## orthorhombic DyPdAl
r²SCAN results
volumetric mass density: 8.35 g cm⁻³
formation energy ΔE$_{cp}$ relative to the most competing phases: -50 meV per atom
electronic DOS g(E$_F$): 0.42 per eV per atom

## tetragonal K$_2$AuGa (space group P4/nmm, #129)
r2SCAN+rVV10 results
volumetric mass density: 4.04 g cm⁻³
formation energy ΔE$_{cp}$ relative to the most competing phases: 55 meV per atom
E$_{coh}$: 2.36 eV/atom
electronic DOS g(E$_F$): 0.37 per eV per atom

## elpasolite Rb$_2$KFeF$_6$
r2SCAN+U results
volumetric mass density: 3.61 g cm⁻³
formation energy ΔE$_{cp}$ relative to the most competing phases: -16 meV per atom

## rhombohedral Li$_2$MoBr$_6$ (space group R$\bar{3}$, #148)
r2SCAN+rVV10 results
volumetric mass density: 4.32 g cm⁻³
formation energy ΔE$_{cp}$ relative to the most competing phases: -6 meV per atom
E$_{coh}$: 3.16 eV/atom